1. amorphous In-Ga-Zn oxide (In:Ga:Zn = 2:3:1), O atom (bonded to 1 In, 1 Ga and 1 Zn; 2.82 Å from the defect) at an O vacancy (charge 0; the missing O was bonded to 2 In and 1 Ga; nearest metals Ga at 1.5 Å, In at 1.7 Å, In at 2.5 Å, Ga at 2.8 Å and Zn at 3.1 Å): r2SCAN (remark: not checked against measurements; a learned potential made the glass; with the core hole its sign may differ) initial-state O 1s binding-energy shift (relative to its element's mean in the defect-free film) -0.17 eV, initial-state O 1s binding-energy shift (relative to the same atom without the defect) 0.18 eV
2. amorphous ternary oxide containing indium and gallium in a mole ratio of 1 to 2, O atom (bonded to 1 In and 2 Ga; 2.51 Å from the defect) at interstitial H (charge -1; as H on metal; nearest metals Ga at 1.8 Å, In at 2.1 Å, In at 2.4 Å, In at 3.3 Å and Ga at 3.5 Å): r2SCAN (remark: not checked against measurements; a learned potential made the glass; usually not the lowest form at this charge; includes a lasting rearrangement of the glass; without the cell's charged background, about 0.2 eV higher per unit of positive charge; with the core hole its sign may differ) initial-state O 1s binding-energy shift (relative to its element's mean in the defect-free film) -0.37 eV, initial-state O 1s binding-energy shift (relative to the same atom without the defect) -0.22 eV
3. amorphous ternary oxide containing indium and gallium in a mole ratio of 1 to 5, O atom (of a hydroxyl; neighbours Ga at 1.95 Å (which has 5 O), Ga at 2.18 Å (5 O); H at 0.965 Å; 0.97 Å from the defect) at interstitial H (charge -1; as a hydroxyl; nearest metals Ga at 2.6 Å, Ga at 2.7 Å, Ga at 2.8 Å, Ga at 2.9 Å and Ga at 3.0 Å): r2SCAN (remark: not checked against measurements; a learned potential made the glass; metals trap two of the electrons, and in HSE06 such forms are almost never as stable as charge +1; includes a lasting rearrangement of the glass; without the cell's charged background, about 0.2 eV higher per unit of positive charge; with the core hole its sign may differ) initial-state O 1s binding-energy shift (relative to its element's mean in the defect-free film) -0.16 eV, initial-state O 1s binding-energy shift (relative to the same atom without the defect) -0.13 eV
4. amorphous multicomponent oxide with In, Ga and Zn cations in a mole ratio of 1:1:4, O atom (bonded to 1 In and 2 Zn; 3.33 Å from the defect) at an O vacancy (charge 0; the missing O was bonded to 1 In and 2 Zn; nearest metals Zn at 1.6 Å, Zn at 1.7 Å, In at 1.8 Å, Zn at 2.8 Å and In at 3.0 Å): r2SCAN (remark: not checked against measurements; a learned potential made the glass; with the core hole its sign may differ) initial-state O 1s binding-energy shift (relative to its element's mean in the defect-free film) -0.46 eV, initial-state O 1s binding-energy shift (relative to the same atom without the defect) -0.21 eV
5. amorphous ternary oxide containing gallium and zinc in a mole ratio of 1 to 5, O atom (bonded to 4 Zn; 3.42 Å from the defect) at interstitial H (charge -1; as H on metal; nearest metals Zn at 1.7 Å, Zn at 1.8 Å, Zn at 2.8 Å, Zn at 3.3 Å and Zn at 3.4 Å): r2SCAN (remark: not checked against measurements; a learned potential made the glass; usually not the lowest form at this charge; without the cell's charged background, about 0.2 eV higher per unit of positive charge; with the core hole its sign may differ) initial-state O 1s binding-energy shift (relative to its element's mean in the defect-free film) -0.57 eV, initial-state O 1s binding-energy shift (relative to the same atom without the defect) -0.01 eV
6. amorphous InGaZnO4 (cooled at 3 K/ps), O atom (bonded to 1 In, 1 Ga and 1 Zn; 2.86 Å from the defect) at interstitial H (charge -1; as H on metal; nearest metals In at 1.8 Å, Zn at 2.5 Å, Ga at 2.9 Å, In at 3.1 Å and Ga at 3.1 Å): r2SCAN (remark: not checked against measurements; a learned potential made the glass; usually not the lowest form at this charge; includes a lasting rearrangement of the glass; without the cell's charged background, about 0.2 eV higher per unit of positive charge; with the core hole its sign may differ) initial-state O 1s binding-energy shift (relative to its element's mean in the defect-free film) -0.31 eV, initial-state O 1s binding-energy shift (relative to the same atom without the defect) -0.58 eV
7. amorphous Ga-Zn oxide (Ga:Zn = 2:1), O atom (bonded to 2 Ga and 1 Zn; 2.64 Å from the defect) at an O vacancy (charge +2; the missing O was bonded to 3 Ga and 1 Zn; nearest metals Ga at 2.4 Å, Ga at 2.4 Å, Ga at 2.5 Å, Zn at 2.7 Å and Zn at 3.0 Å): r2SCAN (remark: not checked against measurements; a learned potential made the glass; includes a lasting rearrangement of the glass; without the cell's charged background, about 0.2 eV higher per unit of positive charge; with the core hole its sign may differ) initial-state O 1s binding-energy shift (relative to its element's mean in the defect-free film) 0.24 eV, initial-state O 1s binding-energy shift (relative to the same atom without the defect) 0.19 eV
8. amorphous multicomponent oxide with In, Ga and Zn cations in a mole ratio of 3:1:1, O atom (bonded to 3 In and 1 Ga; 3.11 Å from the defect) at an O vacancy holding two H (charge +2; as one H on metal and a hydroxyl; the missing O was bonded to 4 In; nearest metals In at 2.1 Å, In at 2.5 Å, In at 2.6 Å, In at 3.1 Å and In at 3.7 Å): r2SCAN (remark: not checked against measurements; a learned potential made the glass; without the cell's charged background, about 0.2 eV higher per unit of positive charge; with the core hole its sign may differ) initial-state O 1s binding-energy shift (relative to its element's mean in the defect-free film) 0.50 eV, initial-state O 1s binding-energy shift (relative to the same atom without the defect) -0.05 eV
9. amorphous multicomponent oxide with In, Ga and Zn cations in a mole ratio of 2:1:3, O atom (bonded to 2 In and 2 Zn; 3.03 Å from the defect) at an O vacancy (charge 0; the missing O was bonded to 2 In and 1 Zn; nearest metals Zn at 1.3 Å, In at 2.1 Å, In at 2.2 Å, Ga at 2.9 Å and Ga at 3.0 Å): r2SCAN (remark: not checked against measurements; a learned potential made the glass; with the core hole its sign may differ) initial-state O 1s binding-energy shift (relative to its element's mean in the defect-free film) -0.13 eV, initial-state O 1s binding-energy shift (relative to the same atom without the defect) -0.05 eV
10. amorphous multicomponent oxide with In, Ga and Zn cations in a mole ratio of 10:1:1, O atom (bonded to 3 In and 1 Zn; 3.05 Å from the defect) at an O vacancy (charge +2; the missing O was bonded to 2 In and 1 Ga; nearest metals Ga at 2.1 Å, In at 2.4 Å, In at 2.4 Å, Zn at 2.9 Å and In at 3.5 Å): r2SCAN (remark: not checked against measurements; a learned potential made the glass; without the cell's charged background, about 0.2 eV higher per unit of positive charge; with the core hole its sign may differ) initial-state O 1s binding-energy shift (relative to its element's mean in the defect-free film) -0.45 eV, initial-state O 1s binding-energy shift (relative to the same atom without the defect) -0.19 eV
11. amorphous multicomponent oxide with In, Ga and Zn cations in a mole ratio of 1:3:6, O atom (bonded to 1 Ga and 2 Zn; 3.35 Å from the defect) at an O vacancy holding one H (charge +1; as H on metal; the missing O was bonded to 4 Zn; nearest metals Zn at 2.0 Å, Zn at 2.0 Å, Zn at 2.9 Å, Zn at 2.9 Å and Zn at 3.3 Å): r2SCAN (remark: not checked against measurements; a learned potential made the glass; without the cell's charged background, about 0.2 eV higher per unit of positive charge; with the core hole its sign may differ) initial-state O 1s binding-energy shift (relative to its element's mean in the defect-free film) 0.16 eV, initial-state O 1s binding-energy shift (relative to the same atom without the defect) 0.10 eV
12. amorphous ternary oxide containing indium and gallium in a mole ratio of 3 to 1, O atom (bonded to 3 In and 1 Ga; 3.04 Å from the defect) at interstitial H (charge -1; as a hydroxyl; nearest metals Ga at 2.4 Å, In at 2.6 Å, In at 2.7 Å, In at 2.8 Å and In at 2.9 Å): r2SCAN (remark: not checked against measurements; a learned potential made the glass; metals trap two of the electrons, and in HSE06 such forms are almost never as stable as charge +1; includes a lasting rearrangement of the glass; without the cell's charged background, about 0.2 eV higher per unit of positive charge; with the core hole its sign may differ) initial-state O 1s binding-energy shift (relative to its element's mean in the defect-free film) 0.22 eV, initial-state O 1s binding-energy shift (relative to the same atom without the defect) 0.43 eV
13. amorphous ternary oxide containing indium and gallium in a mole ratio of 2 to 1, O atom (bonded to 2 In and 1 Ga; 2.53 Å from the defect) at interstitial H (charge -1; as a hydroxyl; nearest metals In at 2.6 Å, In at 2.6 Å, In at 2.8 Å, In at 2.9 Å and In at 3.3 Å): r2SCAN (remark: not checked against measurements; a learned potential made the glass; metals trap two of the electrons, and in HSE06 such forms are almost never as stable as charge +1; without the cell's charged background, about 0.2 eV higher per unit of positive charge; with the core hole its sign may differ) initial-state O 1s binding-energy shift (relative to its element's mean in the defect-free film) -0.56 eV, initial-state O 1s binding-energy shift (relative to the same atom without the defect) 0.02 eV
14. amorphous multicomponent oxide with In, Ga and Zn cations in a mole ratio of 1:4:1, O atom (bonded to 2 Ga and 1 Zn; 2.48 Å from the defect) at an O vacancy holding two H (charge 0; as two H on metals; the missing O was bonded to 2 Ga and 1 Zn; nearest metals Ga at 1.8 Å, Ga at 2.4 Å, Zn at 2.6 Å, Ga at 3.0 Å and Ga at 3.6 Å): r2SCAN (remark: not checked against measurements; a learned potential made the glass; includes a lasting rearrangement of the glass; with the core hole its sign may differ) initial-state O 1s binding-energy shift (relative to its element's mean in the defect-free film) 0.08 eV, initial-state O 1s binding-energy shift (relative to the same atom without the defect) -0.41 eV
15. amorphous In-Zn oxide (In:Zn = 1:2), O atom (bonded to 2 In and 2 Zn; 2.78 Å from the defect) at an O vacancy with two H 4.3 Å away (charge 0; as two H on metals; the missing O was bonded to 4 In; the metals nearest to the vacant site are In at 2.2 Å, In at 2.7 Å, In at 2.7 Å, In at 2.9 Å and Zn at 3.0 Å): r2SCAN (remark: not checked against measurements; a learned potential made the glass; includes a lasting rearrangement of the glass; with the core hole its sign may differ) initial-state O 1s binding-energy shift (relative to its element's mean in the defect-free film) 0.39 eV, initial-state O 1s binding-energy shift (relative to the same atom without the defect) 0.02 eV
16. amorphous ternary oxide containing gallium and zinc in a mole ratio of 1 to 1, O atom (bonded to 2 Ga and 1 Zn; 2.41 Å from the defect) at interstitial H (charge -1; as H on metal; nearest metals Zn at 1.7 Å, Ga at 1.8 Å, Zn at 2.6 Å, Ga at 2.7 Å and Zn at 2.7 Å): r2SCAN (remark: not checked against measurements; a learned potential made the glass; usually not the lowest form at this charge; without the cell's charged background, about 0.2 eV higher per unit of positive charge; with the core hole its sign may differ) initial-state O 1s binding-energy shift (relative to its element's mean in the defect-free film) -0.04 eV, initial-state O 1s binding-energy shift (relative to the same atom without the defect) -0.58 eV
17. amorphous ternary oxide containing gallium and zinc in a mole ratio of 5 to 1, O atom (bonded to 2 Ga and 1 Zn; 2.67 Å from the defect) at interstitial H (charge -1; as a hydroxyl; nearest metals Ga at 2.5 Å, Zn at 2.6 Å, Ga at 2.7 Å, Zn at 2.8 Å and Ga at 3.0 Å): r2SCAN (remark: not checked against measurements; a learned potential made the glass; metals trap two of the electrons; without the cell's charged background, about 0.2 eV higher per unit of positive charge; with the core hole its sign may differ) initial-state O 1s binding-energy shift (relative to its element's mean in the defect-free film) -0.17 eV, initial-state O 1s binding-energy shift (relative to the same atom without the defect) -0.21 eV
18. amorphous multicomponent oxide with In, Ga and Zn cations in a mole ratio of 2:1:2, O vacancy holding two H (charge 0): r2SCAN (remark: not checked against measurements; a learned potential made the glass; with the core hole its sign may differ; some sites include a lasting rearrangement of the glass) initial-state O 1s binding-energy shift (averaged over the O within 4 Å of the defect, relative to the same atoms without it, mean over 7 sites) 0.02 eV, initial-state O 1s binding-energy shift (averaged over the O within 4 Å of the defect, relative to the same atoms without it, lowest of 7 sites) -0.06 eV, initial-state O 1s binding-energy shift (averaged over the O within 4 Å of the defect, relative to the same atoms without it, highest of 7 sites) 0.14 eV, scatter (1σ) of the initial-state O 1s binding-energy shift (among 7 sites, each averaged over the O within 4 Å of the defect, relative to the same atoms without it) 0.08 eV
19. amorphous ternary oxide containing indium and zinc in a mole ratio of 1 to 5, interstitial H (charge -1; with two electrons trapped on metals): r2SCAN (remark: not checked against measurements; a learned potential made the glass; without the cell's charged background, about 0.2 eV higher per unit of positive charge; with the core hole its sign may differ; most sites may ionize in a larger cell; some sites include a lasting rearrangement of the glass; most sites are probably less stable than at charge +1) initial-state O 1s binding-energy shift (averaged over the O other than a hydroxyl's within 4 Å of the defect, relative to the same atoms without it, mean over 24 sites) -0.04 eV, initial-state O 1s binding-energy shift (averaged over the O other than a hydroxyl's within 4 Å of the defect, relative to the same atoms without it, lowest of 24 sites) -0.25 eV, initial-state O 1s binding-energy shift (averaged over the O other than a hydroxyl's within 4 Å of the defect, relative to the same atoms without it, highest of 24 sites) 0.08 eV
20. amorphous In₂O₃, O atom (bonded to 3 In; 3.88 Å from the defect) at interstitial H (charge -1; as a hydroxyl; nearest metals In at 2.3 Å, In at 2.6 Å, In at 2.7 Å, In at 2.9 Å and In at 3.0 Å): r2SCAN (remark: not checked against measurements; a learned potential made the glass; metals trap two of the electrons, and in HSE06 such forms are almost never as stable as charge +1; includes a lasting rearrangement of the glass; without the cell's charged background, about 0.2 eV higher per unit of positive charge; with the core hole its sign may differ) initial-state O 1s binding-energy shift (relative to its element's mean in the defect-free film) -0.44 eV, initial-state O 1s binding-energy shift (relative to the same atom without the defect) -0.01 eV
21. amorphous Ga-Zn oxide (Ga:Zn = 1:2), O atom (bonded to 4 Zn; 2.96 Å from the defect) at an O vacancy (charge +2; the missing O was bonded to 4 Zn; nearest metals Zn at 1.9 Å, Zn at 2.1 Å, Zn at 2.4 Å, Zn at 3.0 Å and Zn at 3.3 Å): r2SCAN (remark: not checked against measurements; a learned potential made the glass; without the cell's charged background, about 0.2 eV higher per unit of positive charge; with the core hole its sign may differ) initial-state O 1s binding-energy shift (relative to its element's mean in the defect-free film) 0.24 eV, initial-state O 1s binding-energy shift (relative to the same atom without the defect) 0.14 eV
22. amorphous multicomponent oxide with In, Ga and Zn cations in a mole ratio of 5:1:3, O atom (bonded to 3 In and 1 Zn; 3.17 Å from the defect) at interstitial H (charge -1; as a hydroxyl; nearest metals Zn at 2.6 Å, In at 2.6 Å, Ga at 2.6 Å, Zn at 2.6 Å and Ga at 2.7 Å): r2SCAN (remark: not checked against measurements; a learned potential made the glass; it may ionize in a larger cell; metals trap two of the electrons, and in HSE06 such forms are almost never as stable as charge +1; includes a lasting rearrangement of the glass; without the cell's charged background, about 0.2 eV higher per unit of positive charge; with the core hole its sign may differ) initial-state O 1s binding-energy shift (relative to its element's mean in the defect-free film) 0.28 eV, initial-state O 1s binding-energy shift (relative to the same atom without the defect) 0.10 eV
23. amorphous ternary oxide containing indium and zinc in a mole ratio of 1 to 1, O atom (bonded to 2 In and 2 Zn; 3.61 Å from the defect) at interstitial H (charge -1; as H on metal; nearest metals Zn at 1.6 Å, Zn at 1.7 Å, In at 3.3 Å, Zn at 3.5 Å and In at 3.6 Å): r2SCAN (remark: not checked against measurements; a learned potential made the glass; usually not the lowest form at this charge; without the cell's charged background, about 0.2 eV higher per unit of positive charge; with the core hole its sign may differ) initial-state O 1s binding-energy shift (relative to its element's mean in the defect-free film) -0.27 eV, initial-state O 1s binding-energy shift (relative to the same atom without the defect) -0.18 eV
24. amorphous multicomponent oxide with In, Ga and Zn cations in a mole ratio of 1:3:2, O atom (bonded to 2 In and 1 Ga; 3.83 Å from the defect) at interstitial H (charge +1; as a hydroxyl; nearest metals Ga at 2.4 Å, Zn at 2.6 Å, In at 3.0 Å, Ga at 3.1 Å and Zn at 3.3 Å): r2SCAN (remark: not checked against measurements; a learned potential made the glass; without the cell's charged background, about 0.2 eV higher per unit of positive charge; with the core hole its sign may differ) initial-state O 1s binding-energy shift (relative to its element's mean in the defect-free film) 0.00 eV, initial-state O 1s binding-energy shift (relative to the same atom without the defect) -0.06 eV